First-principles data

When a (001) film of LaPtGa2 (thickness: approx. 9 Å, indexing: ordered cell) is calculated with HSE06, the computed band gap is 0.00 eV.
We ran HSE06 on a (010) film of AgInTiS3 (thickness ≈ 8 Å, indices referred to the ordered cell, Hg substituted for the outermost In) and found that its computed band gap is 0.00 eV.
When the (010) WInO4 surface [Cmmm] (10.5 Å slab) is calculated with HSE06, the computed band gap is 0.00 eV.
We ran HSE06 on a (11-20) film of RbPdF6 (about 8 Å thick (on the ordered crystal's own axes), with Br for the outermost F) and found that its computed band gap is 0.00 eV.
We ran vdW-DF-cx on SnGe5 [P21/m] and found that its computed band gap is 0.00 eV.
When a sheet of ReSTe [P-1] (2 layers) is calculated with HSEsol, the computed band gap is 1.55 eV.
We ran HSE06 on the (001) FePd3Au surface [C2/c] (9.0 Å slab) and found that its computed band gap is 0.00 eV.
When ScNiSn [F-43m] is calculated with mBEEF, the computed band gap is 0.00 eV.
We ran HSE06+D3 on a sheet of AsP5 [Cm] (1-layer) and found that its computed band gap is 1.61 eV.
We ran evGW0@r2SCAN on Li3AlGa2O6 [C2/m] and found that its computed band gap is 7.45 eV.
When Zr2TaAu2 [I4/mmm] is calculated with HSE12, the computed band gap is 0.00 eV.
We ran HSE12s on the (001) Ta10Nb surface [C2/m] (7.1 Å slab) and found that its computed band gap is 0.00 eV.
When a (110) film of Sc3Pd2Zn (approximately 9 Å thick) is calculated with HSE06, the computed band gap is 0.00 eV.
When Ti8PbSi3N4 [R-3m] is calculated with HSE06, the computed band gap is 0.00 eV.
When RbSc5Te7Se [Cm] is calculated with SOGGA, the computed band gap is 0.33 eV.
When Ag2CuTaTe4 [P-42m] is calculated with vdW-DF-cx, the computed band gap is 1.06 eV.
When the (100) Nb2CN surface [Imm2] (6.0 Å slab) is calculated with r2SCAN, the computed band gap is 0.00 eV.
When the (110) Li2CaBr4 surface [C2/m] (4.0 Å slab) is calculated with HSE06, the computed band gap is 5.37 eV.
We ran HSE06 on HfMo2N3 [P6322] and found that its computed band gap is 0.00 eV.
When the (10-10) surface of Y2ScGa6 [P6/mmm] (19.0 Å film) is calculated with HSE06, the computed band gap is 0.00 eV.
We ran r2SCAN-L on the (111) Na2PdH6 surface [Fm-3m] (12.5 Å slab) and found that its computed band gap is 3.33 eV.
We ran HSE03 on the (001) Cr2TeO6 surface [P42/mnm] (9.1 Å slab) (remark: doubtful: the cell's symmetry or starting geometry may have kept it from a lower structure) and found that its computed band gap is 2.65 eV.
When PtHg [P4/mmm] is calculated with HSE06, the computed band gap is 0.00 eV.
When the (110) TiIrZnGa surface [F-43m] (12.9 Å slab) is calculated with HISS+SOC, the computed band gap is 0.00 eV.